First-principles data

Within DD-PBE0 on HSE06 geometries, the (Mg_Al–Si_Al) defect complex in θ-aluminum oxide (charge -1, spin 1/2, on the Al site with 4 O at a mean 1.77 Å and the Al site with 6 O at a mean 1.93 Å, about C1 symmetry, nucleus: Al with 6 O at 1.86 to 2.00 Å, 3.27 Å from the atom with the most spin) (remark: this charge is never the stable one) is found to have an aluminum-27 nuclear quadrupole coupling eQV_zz/h of 2.86 MHz and an atomic spin population (Voronoi partitioning) of 0.010 electrons.
Within DD-PBE0 on HSE06 geometries, the (Hf_Al–V_N) defect complex in wurtzite aluminum nitride (charge -1, spin 1/2, about C1 symmetry, nucleus: Al with 4 N at 1.87 to 1.90 Å, 5.3 Å from the atom with the most spin) is found to have an aluminum-27 nuclear quadrupole coupling eQV_zz/h of -2.43 MHz and an atomic spin population (Voronoi partitioning) of 0.010 electrons.